Computed values

Task: estimate the r2SCAN+U result for triclinic VSc2MnO6 [P1] (600 K).
Answer: lattice thermal conductivity within one 100 nm grain (a) 3.3 W/(m K), lattice thermal conductivity within one 100 nm grain (b) 3.1 W/(m K) and lattice thermal conductivity within one 100 nm grain (c) 3.0 W/(m K)

Q: What does r2SCAN give for Cu2Ge2AsP3 [C2] (at 300 K) (remark: metallic, and in good metals electrons carry most of the heat; the lattice part leaves out scattering by electrons, so may be too high)?
A: The lattice thermal conductivity within one 100 nm grain (a) is 7.3 W/(m K), the lattice thermal conductivity within one 100 nm grain (b) is 5.6 W/(m K) and the lattice thermal conductivity within one 100 nm grain (c) is 7.0 W/(m K).

Task: estimate the r2SCAN+rVV10 result for tetragonal Ga2TeSe2 [I4_1md] (300 K).
Answer: lattice thermal conductivity within one 100 nm grain (a) 1.7 W/(m K), lattice thermal conductivity within one 100 nm grain (b) 1.7 W/(m K) and lattice thermal conductivity within one 100 nm grain (c) 1.3 W/(m K)

Q: What does r2SCAN+U give for perovskite neodymium manganite (300 K)?
A: The lattice thermal conductivity within one 100 nm grain (a) is 3.6 W/(m K), the lattice thermal conductivity within one 100 nm grain (b) is 5.5 W/(m K) and the lattice thermal conductivity within one 100 nm grain (c) is 4.1 W/(m K).

Q: What does r2SCAN give for trigonal CuLuS2 [P3m1] (600 K)?
A: The lattice thermal conductivity within one 100 nm grain (a) is 1.8 W/(m K), the lattice thermal conductivity within one 100 nm grain (b) is 1.8 W/(m K) and the lattice thermal conductivity within one 100 nm grain (c) is 1.1 W/(m K).

Q: What does r2SCAN give for Y3ONTe2 [Pnma] (at 300 K)?
A: The lattice thermal conductivity within one 100 nm grain (a) is 0.98 W/(m K), the lattice thermal conductivity within one 100 nm grain (b) is 3.9 W/(m K) and the lattice thermal conductivity within one 100 nm grain (c) is 1.3 W/(m K).

Q: What does r2SCAN give for rhombohedral TaLi6KO6 [R-3m] (600 K)?
A: The lattice thermal conductivity within one 100 nm grain (a) is 3.0 W/(m K), the lattice thermal conductivity within one 100 nm grain (b) is 3.0 W/(m K) and the lattice thermal conductivity within one 100 nm grain (c) is 3.3 W/(m K).

Task: estimate the r2SCAN result for Na3FeS3 [P21/c] (at 300 K).
Answer: lattice thermal conductivity within one 100 nm grain (a) 0.78 W/(m K), lattice thermal conductivity within one 100 nm grain (b) 0.80 W/(m K) and lattice thermal conductivity within one 100 nm grain (c) 0.76 W/(m K)

Q: What does r2SCAN+U+rVV10 give for hexagonal Mo2Cs3Br9 [P6_3/mmc] (300 K)?
A: The lattice thermal conductivity within one 100 nm grain (a) is 0.36 W/(m K), the lattice thermal conductivity within one 100 nm grain (b) is 0.36 W/(m K) and the lattice thermal conductivity within one 100 nm grain (c) is 0.39 W/(m K).

Q: What does r2SCAN give for orthorhombic Tb2SiO4Se [Pbcm] (600 K)?
A: The lattice thermal conductivity within one 100 nm grain (a) is 1.2 W/(m K), the lattice thermal conductivity within one 100 nm grain (b) is 1.8 W/(m K) and the lattice thermal conductivity within one 100 nm grain (c) is 1.2 W/(m K).

Q: What does r2SCAN+rVV10 give for defect chalcopyrite zinc gallium telluride (600 K)?
A: The lattice thermal conductivity within one 100 nm grain (a) is 1.7 W/(m K), the lattice thermal conductivity within one 100 nm grain (b) is 1.7 W/(m K) and the lattice thermal conductivity within one 100 nm grain (c) is 1.9 W/(m K).

Task: estimate the r2SCAN+rVV10 result for monoclinic Sr3B2Se6 [C2/c] (300 K).
Answer: lattice thermal conductivity within one 100 nm grain (a) 1.1 W/(m K), lattice thermal conductivity within one 100 nm grain (b) 0.97 W/(m K) and lattice thermal conductivity within one 100 nm grain (c) 0.81 W/(m K)

Q: What does r2SCAN give for monoclinic RuPSe [P2_1/c] (300 K)?
A: The lattice thermal conductivity within one 100 nm grain (a) is 13 W/(m K), the lattice thermal conductivity within one 100 nm grain (b) is 14 W/(m K) and the lattice thermal conductivity within one 100 nm grain (c) is 14 W/(m K).

Task: estimate the r2SCAN+rVV10 result for monoclinic BiYCaSe4 [P2/m] (600 K).
Answer: lattice thermal conductivity within one 100 nm grain (a) 1.3 W/(m K), lattice thermal conductivity within one 100 nm grain (b) 1.8 W/(m K) and lattice thermal conductivity within one 100 nm grain (c) 1.0 W/(m K)

Q: What does r2SCAN+rVV10 give for YSbSe3 [P21/m] (at 300 K)?
A: The lattice thermal conductivity within one 100 nm grain (a) is 1.9 W/(m K), the lattice thermal conductivity within one 100 nm grain (b) is 3.9 W/(m K) and the lattice thermal conductivity within one 100 nm grain (c) is 0.42 W/(m K).

Task: estimate the r2SCAN result for trigonal barium metaantimonate [P-31m] (300 K).
Answer: lattice thermal conductivity within one 100 nm grain (a) 7.8 W/(m K), lattice thermal conductivity within one 100 nm grain (b) 7.8 W/(m K) and lattice thermal conductivity within one 100 nm grain (c) 2.6 W/(m K)